Calculated properties

crystal	symmetry	system	method	result
As2Se3	No. 12	substitutional Ta impurity at the As site (Ta_As) (6-fold site), 1 in every 12 substituted	r2SCAN+D3(BJ)	lattice constant a 13.57 angstrom; unit-cell parameter b 3.824 angstrom; length of lattice vector c 9.444 angstrom; mean distance between the dopant and its 6 nearest neighbours 2.593 angstrom; volume change per atom 1.288 %
LaAuSTe	No. 166	sheet, 2 ML	rVV10	density of states N(E) averaged over approximately E_F ± 0.2 eV 0.035 states/eV per atom
NaMgCuF6	No. 149	neutral H at an interstitial site (H_i), cell size N_atoms = 27	PBEsol	total magnetic moment per cell 5 μB; largest local spin magnetic moment μ_spin 1.113 μB
ZrSnS4	No. 12	neutral missing S atom (v_S) (next to 2 Sn and 1 Zr), cell size N_atoms = 36	r2SCAN+D3(BJ)	mean outward displacement of first-shell atoms from the defect site 0.280 angstrom; maximum displacement of a host atom from its unrelaxed position 0.304 angstrom
Lu2CAt2	No. 164	sheet, 3 ML	rVV10	density of states N(E) averaged over approximately E_F ± 0.2 eV 0.104 states/eV per atom
Ag4Al3	No. 107	substitutional Sn impurity at the Al site (Sn_Al) (site 3 of 3), 1 in every 15 substituted	HSE06	density of states N(E) averaged over approximately E_F ± 0.4 eV 0.296 states/eV per atom
HfSn2S4Se2	No. 12	sheet, 1-layer slab	HSE06+D3(BJ)	ionization energy 6.61 eV
FeCoNi3Pt3	C2/m	-	r2SCAN	mean Pt–neighbor distance (12 nearest neighbors) 2.632 angstrom; mean Ni–neighbor distance (12 nearest neighbors) 2.632 angstrom